Q: What does HSE06 give for AlGa₆AsSb₆ (Imm2)?
A: The theoretical maximum bandgap in the neighbourhood of the Fermi energy is 0.904 eV and the theoretical energy gap between occupied and unoccupied states is 0.904 eV.

Task: estimate the PBEsol result for RuSn₂HfBa₄O₁₂ (R-3m).
Answer: magnetic moment per atom 0.10 Bohr magnetons per atom

Q: What does r²SCAN give for Mo₁₃Ti₁₃Si₂C₂₄ (R3) (dopants on nearby sites) (remark: doubtful: the cells may differ in a second way, such as a distortion that only some of them made, so their differences needn't come from the stated change)?
A: The density of electronic states g(E) within roughly 0.4 eV on either side of the Fermi level is 0.115 states/eV per atom.

Q: What does r²SCAN give for the (100) surface of La3Ni (Pnma) (3.5 Å film)?
A: The average nearest-neighbor distance ⟨dNN⟩ is 2.657 angstrom, the separation of the film's two opposite outermost atomic planes is 3.347 angstrom and the minimum distance between any two atoms is 2.411 angstrom.

Q: What does PET-MAD-S 1.6 (machine-learned potential) give for TiGeSe₄ (I4₁/a)?
A: The arithmetic mean of the Voigt and Reuss shear moduli is 25.75 GPa, the E_Hill is 70.16 GPa, the elastic tensor component C11 is 142.6 GPa, the elastic tensor component C12 is 55.76 GPa, the elastic tensor component C13 is 60.58 GPa and the elastic tensor component C33 is 126.0 GPa.

Q: What does PBEsol give for a neutral Ca-on-Ir antisite in Zn₈Ir₄Ca (I4/mmm) (simulation box of 26 atoms)?
A: The density of electronic states g(E) within roughly 0.4 eV on either side of the Fermi level is 0.419 states/eV per atom.

Task: estimate the r²SCAN result for an Ag₂PtBa₄(110) slab (C2/m) (9.0 Å thick).
Answer: surface energy γ 0.55 J/m²

Task: estimate the HSE06 result for the (110) surface of Ti4IrAu (P4/mmm) (4.3 Å film) (remark: doubtful: it includes the strain energy of another functional's geometry).
Answer: surface energy γ 2.18 J/m²

Q: What does LDA give for AlCuTi (P-6m2)?
A: The density of electronic states g(E) within roughly 0.4 eV on either side of the Fermi level is 0.785 states/eV per atom.

Task: estimate the r²SCAN result for the (001) surface of Hf3TiIn (Cmcm) (4.4 Å film).
Answer: average nearest-neighbor distance ⟨dNN⟩ 2.873 angstrom, separation of the film's two opposite outermost atomic planes 2.439 angstrom and minimum distance between any two atoms 2.661 angstrom

Task: estimate the PBEsol+U result for the (010) surface of SrCuCo2F8 (Cmmm) (10.8 Å film).
Answer: largest atomic spin magnetic moment 2.814 μ_B

Q: What does PBEsol give for ordered YGa₁.₅Al₁.₅ (R-3m)?
A: The cell volume per atom is 18.8 Å³ per atom.

Task: estimate the WC result for Zn₃Ti₃N (Fd-3m).
Answer: density of electronic states g(E) within roughly 0.4 eV on either side of the Fermi level 0.722 states/eV per atom

Task: estimate the r²SCAN result for Ge substituting for Al in AlVO4 (F-43m) (25% Ge).
Answer: total spin moment ms of the cell 1 μ_B and largest atomic spin magnetic moment 0.215 μ_B

Task: estimate the HISS+SOC result for BiYK₂S₄ (P2/m).
Answer: theoretical maximum bandgap in the neighbourhood of the Fermi energy 2.495 eV and theoretical energy gap between occupied and unoccupied states 2.495 eV

Q: What does r²SCAN give for a Mo₆WNb₂(100) slab (C2/m) (18.2 Å thick)?
A: The work function is 3.91 eV.